First-principles data

Compound; System; Theory; Remark; Zn 2p core-level binding energy shift relative to the Zn average in the defect-free film [eV]
a-InGaZnO₄ (cooling rate 270 K/ps); "Zn atom (with a share of the trapped electrons; neighbours O at 1.97, 2.26, 2.29 and 2.47 Å; nearest metal In at 2.60 Å; 1.82 Å from the defect) at an O vacancy (charge 0; the missing O was bonded to 2 In, 1 Ga and 1 Zn; nearest metals Zn at 1.8 Å, In at 1.9 Å, In at 2.7 Å, Ga at 3.3 Å and Ga at 3.5 Å)"; r²SCAN ΔSCF; "not checked against measurements; a learned potential made the glass; includes a lasting rearrangement of the glass"; 0.26